First-principles data

P$_2$ScY$_2$Zr (space group Immm, No. 71), (001) plane strained biaxially by +1.6% | PBEsol | volume 20.5 Å³/atom
Al$_3$Cu$_2$Y (space group P6/mmm, No. 191), under +4.5% shear between [0001] and [11-20] | MACE-MPA-0 (machine-learned potential) | energy relative to the unstrained cell 7.943 meV/atom | shear stress 3.347 GPa
AsCu$_2$PSi$_2$Ta$_2$ (space group P4mm, No. 99), keeping the Zr$_2$Cu$_2$Si$_2$AsP lattice | AM05 | theoretical band gap 0.00 eV
B2AsN (space group P-4m2), +1.5% biaxial strain in the (001) plane, other dimensions held | HSE06 | theoretical band gap 0.71 eV
HgSbAs (space group P3m1) | HSE06 | formation energy 0.05 eV/atom
AlGa$_2$N$_2$P (space group Imm2, No. 44) | optB88-vdW (remark: doubtful: it includes the strain energy of another functional's geometry) | formation energy -0.70 eV/atom
KIrO2 (space group P63/mmc) | PET-OMAD-S (machine-learned potential) | bulk modulus 129 GPa
CrF$_6$Pb (space group R-3m, No. 166) | MACE-MPA-0 (machine-learned potential) | volume 13.7 Å³/atom
HfMg$_2$Rh$_4$Zr (space group P4/mmm, No. 123) | r²SCAN | formation energy -0.88 eV/atom
BeZn4SSe4 (space group R3m) | HSE06 | lowest optical phonon at the zone centre (negative if imaginary) 41.17 cm⁻¹
GaInPSb (space group Pmn2$_1$, No. 31) | r²SCAN | density of states within about 0.2 eV of the Fermi level 0.017 states/eV per atom
Cu3Al5 (space group Pmm2) | PET-MAD-S 1.6 (machine-learned potential) | volume 13.9 Å³/atom
Cd$_3$Hg$_2$SeTe$_4$ (space group R3m, No. 160), (10-10) plane strained biaxially by -0.8% | SevenNet-0 (machine-learned potential) | volume 35.1 Å³/atom
Al$_4$AsSb$_3$ (space group Amm2, No. 38) | PBEsol (remark: without LO-TO splitting) | highest zone-center phonon frequency 348 cm-1
AsMg$_2$Na$_2$Sb (space group P4mm, No. 99) | PET-MAD-S 1.6 (machine-learned potential) | volume 24.9 Å³/atom
Co2AuIn (space group P4/mmm) | r²SCAN+SOC | density of states within about 0.2 eV of the Fermi level 0.869 states/eV per atom | largest spin moment on one atom 1.602 μB | largest orbital moment on one atom, in size 0.084 μB
RuW$_3$ (space group Immm, No. 71) | PBEsol | density of states within about 0.2 eV of the Fermi level 0.823 states/eV per atom | mean Fermi velocity 4.194 10⁵ m/s | Drude plasma energy (mean over directions) 5.975 eV | resistivity times mean free path, ρλ (mean over directions) 7.464 10⁻¹⁶ Ω m²
AsLuO$_8$TaY (space group I-4m2, No. 119) | PBEsol | formation energy -2.79 eV/atom
LuMgNO (space group Pmma, No. 51) | r²SCAN+D3(BJ)-ATM | volume 13.5 Å³/atom
AgAu$_2$In$_2$ (space group P-3m1, No. 164) | PBEsol | bulk modulus 93 GPa
I$_6$TiV (space group P-31m, No. 162) | rVV10 (remark: not the ground state; without LO-TO splitting) | highest zone-center phonon frequency 216 cm-1
CdS$_4$Zn$_3$ (space group Amm2, No. 38) | HSE06 | volume 22.4 Å³/atom
Ba2IrZnO6 (space group Fm-3m), at 6 GPa | r²SCAN (remark: not the ground state; without LO-TO splitting) | highest zone-center phonon frequency 767 cm-1
AlIn$_4$P$_3$Sb$_2$ (space group Cm, No. 8) | r²SCAN+D3(BJ) | formation energy -0.31 eV/atom